First-principles data

formula	symmetry	functional	V/N [Å³/atom]
MgGeN2	P3m1	PBEsol	12.0
Zr2TaN3	I4/mmm	PBEsol	11.3
Pt2DySi2	P4/nmm	PBEsol	17.0
BiNaS2	Cmmm	PET-OMAD-S (machine-learned potential)	23.4